First-principles data

orthorhombic CuGeHf [Pnma], (010)-oriented surface by PET-MAD, on structures that it relaxed and DFT didn't (remark: on (010), C next to Cu, Ge and Hf, O to Hf) -> barrier to splitting adsorbed CO by a learned potential, which relaxed the structures 1.62 eV, transition-state energy for splitting CO by a learned potential, which relaxed the structures -0.83 eV